First-principles data

With DFT (r2SCAN), we obtain for Hf2ZrSn (Cmcm) a calculated band gap Eg of 0.00 eV. With DFT (r2SCAN), we obtain for K3Ag3As2 (R-3m) a non-SOC r2SCAN band gap of 1.32 eV.